Calculated properties

At the r²SCAN level, a Cl dopant on a C site neighboring the C vacancy in 4H-silicon carbide (P63mc) (h-site C next to h-site C, N↑ − N↓ equivalent to 1 μB with defect charge 0 and 0 μB with defect charge -1) (remark: such barriers missed their lab check, and real ones can be far lower) shows a classical electron-capture energy barrier from the crossing of the configuration-coordinate curves, initial charge 0 of 0.03 eV, a Marcus electron-capture barrier, q = 0 of 0.04 eV and a nonradiative hole capture barrier in the Marcus approximation, charge state -1 before capture of 2.19 eV.

At the HISS level, an Os dopant on a Hf site in baddeleyite-type hafnium oxide (overall spin moment 1 μB when the defect charge is -3, 0 μB when it is -4, metastable arrangement when it is -3) (remark: one charge is never the lowest (negative U); such barriers missed their lab check, and real ones can be far lower) shows a classical electron-capture energy barrier from the crossing of the configuration-coordinate curves, initial charge -3 of 0.05 eV and a Marcus electron-capture barrier, q = -3 of 0.05 eV.

According to DD-r²SCAN, a Tc dopant on a Ga site in β-gallium oxide (4-coordinate Ga site, mean Ga–O bond length 1.84 Å, spin-only moments 1 μB (charge +3) and 2 μB (charge +2), charge +2 in a higher-lying local minimum) (remark: the host also self-traps holes; such barriers missed their lab check, and real ones can be far lower) has a classical barrier to hole trapping by the defect in charge state +2, from configuration-coordinate curves of 0.03 eV and a nonradiative hole capture barrier in the Marcus approximation, charge state +2 before capture of 0.02 eV.

At the HISS level, Os on Si's site in β-Si3N4 (P63/m) (net spin 0 μB at charge 0 and 1 μB at charge -1) (remark: from an extrapolated curve; such barriers missed their lab check, and real ones can be far lower) shows a classical electron-capture energy barrier from the crossing of the configuration-coordinate curves, initial charge 0 of 1.07 eV.

According to r²SCAN, a S dopant on an O site in monoclinic zirconia (P21/c) (3-coordinate O site, mean O–Zr bond length 2.09 Å, spin-only moments 1 μB (charge +1) and 0 μB (charge 0)) (remark: it has rearranged away from the named sites; one charge is never the lowest (negative U); the host also self-traps holes; from an extrapolated curve; such barriers missed their lab check, and real ones can be far lower) has a classical barrier to hole trapping by the defect in charge state 0, from configuration-coordinate curves of 0.00 eV.

At the HSE level, an Au interstitial in alpha-alumina (total magnetic moment 0 μB for q = +5 and 1 μB for q = +4) (remark: the same atoms are lower as another defect; one charge is never the lowest (negative U); an unsure charge correction; such barriers missed their lab check, and real ones can be far lower) shows a classical barrier to hole trapping by the defect in charge state +4, from configuration-coordinate curves of 0.29 eV and a nonradiative hole capture barrier in the Marcus approximation, charge state +4 before capture of 0.28 eV.

According to HISS, a Si dopant on a Ga site neighboring the O vacancy in IGZO (P2/m) (ordered cation arrangement, at the O site with 1 Ga and 3 In nearest neighbours, mean distance 2.15 Å, net magnetization 1 μB in charge state +2 and 0 μB in charge state +1, metastable structure in charge state +1) (remark: one charge is never the lowest (negative U); the pair isn't bound at some charges; such barriers missed their lab check, and real ones can be far lower) has a classical electron-capture energy barrier from the crossing of the configuration-coordinate curves, initial charge +2 of 0.01 eV, a Marcus electron-capture barrier, q = +2 of 0.02 eV, a classical barrier to hole trapping by the defect in charge state +1, from configuration-coordinate curves of 1.10 eV and a nonradiative hole capture barrier in the Marcus approximation, charge state +1 before capture of 1.38 eV.

According to DD-r²SCAN, a Zn dopant on a La site in hexagonal lanthanum oxide (total magnetic moment 0 μB for q = -1 and 1 μB for q = -2) (remark: one charge is never the lowest (negative U); one vibration describes it poorly; from an extrapolated curve; such barriers missed their lab check, and real ones can be far lower) has a classical electron-capture energy barrier from the crossing of the configuration-coordinate curves, initial charge -1 of 0.14 eV and a Marcus electron-capture barrier, q = -1 of 0.13 eV.

According to r²SCAN, Ni on Zn's site in zinc-blende ZnSe (F-43m) (net spin 2 μB at charge 0 and 1 μB at charge -1) (remark: such barriers missed their lab check, and real ones can be far lower) has a classical electron-capture energy barrier from the crossing of the configuration-coordinate curves, initial charge 0 of 0.04 eV, a Marcus electron-capture barrier, q = 0 of 0.04 eV and a nonradiative hole capture barrier in the Marcus approximation, charge state -1 before capture of 2.25 eV.

At the DD-r²SCAN level, an As dopant on a Si site neighboring the O vacancy in low quartz (silica) (overall spin moment 1 μB when the defect charge is +2, 0 μB when it is +1, metastable arrangement when it is +1) (remark: it has rearranged away from the named sites; an unsure charge correction; such barriers missed their lab check, and real ones can be far lower) shows a classical barrier to hole trapping by the defect in charge state +1, from configuration-coordinate curves of 0.46 eV and a nonradiative hole capture barrier in the Marcus approximation, charge state +1 before capture of 0.30 eV.

According to HSE, Be on Al's site next to a vacancy of Al in wurtzite AlN (P63mc) (net spin 1 μB at charge +1 and 0 μB at charge 0, in a metastable form at charge 0) (remark: the same atoms are lower as another defect; such barriers missed their lab check, and real ones can be far lower) has a classical barrier to hole trapping by the defect in charge state 0, from configuration-coordinate curves of 0.62 eV and a nonradiative hole capture barrier in the Marcus approximation, charge state 0 before capture of 0.22 eV.

At the DD-r²SCAN level, a H interstitial in disilicon dinitride oxide (Cmc21) (total magnetic moment 1 μB for q = 0 and 0 μB for q = -1) (remark: one charge is never the lowest (negative U); one vibration describes it poorly; such barriers missed their lab check, and real ones can be far lower) shows a classical electron-capture energy barrier from the crossing of the configuration-coordinate curves, initial charge 0 of 1.42 eV, a Marcus electron-capture barrier, q = 0 of 0.18 eV, a classical barrier to hole trapping by the defect in charge state -1, from configuration-coordinate curves of 1.56 eV and a nonradiative hole capture barrier in the Marcus approximation, charge state -1 before capture of 0.32 eV.